Formula & Space group & System & Theory & Remark & Result \\
\hline
O3 adsorbed on bare diamond(100), with symmetric dimers (2×1) & - & coverage 0.99 per nm², intact & HSE06-D3//r2SCAN+rVV10 & the same calculation in r2SCAN+rVV10 missed its lab check & adsorption energy (negative if bound) -5.18 eV \\
tantalum heminitride & P-31m & diffusion of interstitial B, B kicks out a host N in its rest configuration, highest-energy saddle point for 3D diffusion, 5×Ta around B, displaced host N & r²SCAN & - & nearest B–Ta separation 2.01 Å; off-center displacement of B from the vacancy at the nearest ideal N site 1.46 Å; boron hopping distance 2.23 Å \\
bare Cu2O(111) & - & reaction InMe3 → InMe2* + Me* (dissociative adsorption), in-plane supercell area of 1.24 nm² & r2SCAN+rVV10 & the reference surface relaxed to a lower form; the surface rearranged as it relaxed & Δμ⊥ of the cell (outward), products adsorbed relative to the surface before the step 0.52 e Å \\
S in place of one Si atom in the top plane of the Si/Ti-terminated Ti5Si3(0001) surface & - & - & BEEF-vdW on rescaled rev-vdW-DF2 geometries & the same calculation in rev-vdW-DF2 missed its lab check on pure metals; reference state: not fully relaxed & segregation energy relative to the equivalent site 5.1 Å below the surface (negative if this site is favored) -1.54 eV \\
a-InGaO (In:Ga = 1:5) & - & O atom (bonded to 3 Ga; 2.85 Å from the defect) at an O vacancy with one H 2.8 Å away (charge -1; as H on metal; the missing O was bonded to 3 Ga; the metals nearest to the vacant site are Ga at 1.5 Å, Ga at 1.7 Å, Ga at 2.2 Å, Ga at 3.2 Å and Ga at 3.3 Å) & HSE06 on r2SCAN geometries & such values missed their lab check; a learned potential made the glass; metals trap two of the electrons, and in HSE06 such forms are almost never as stable as charge +1 & C_Q (e²qQ/h) of ¹⁷O 3.27 MHz \\
amorphous indium gallium zinc oxide with an atomic ratio of In:Ga:Zn = 2:1:3 & - & In atom (with a share of the trapped electrons; neighbours O at 2.17, 2.31, 2.37 and 2.47 Å; nearest metal Zn at 3.21 Å; 1.79 Å from the defect) at an O vacancy with one H 2.6 Å away (charge -1; as H on metal; the missing O was bonded to 3 In and 1 Zn; the metals nearest to the vacant site are In at 1.8 Å, Zn at 2.3 Å, In at 2.3 Å, In at 2.6 Å and Zn at 2.8 Å) & LAK on r2SCAN geometries & such values missed their lab check, which had only other elements; a learned potential made the glass; it may ionize in a larger cell; metals trap two of the electrons, and in HSE06 such forms are almost never as stable as charge +1 & quadrupole coupling constant C_Q of ¹¹⁵In -315 MHz; asymmetry η_Q of the quadrupole coupling tensor 0.16 \\
periodic bulk crystal of LaCl3 & P63/m & etch reaction LaCl3(s) + 2 NH3(g) → LaCl(NH2)2(g) + 2 HCl(g) & r2SCAN+rVV10 & - & overall reaction energy per removed atom 6.42 eV \\
pristine Re(0001) & - & Si atom (in C3H9Si; bonded to 3 C, and to 3 Re of the surface) of the adsorbed product of the step SiMe3(NMe2) → SiMe3* + NMe2*, adsorbed at an areal density of 0.95/nm² & RPBE ΔSCF on r2SCAN+rVV10 geometries & its lab check passed, but had no case like this; the product may have lower forms & binding energy of the Si 2p3/2 photoemission line (zero at the Fermi level, calibrated using one measured line) 99.84 eV \\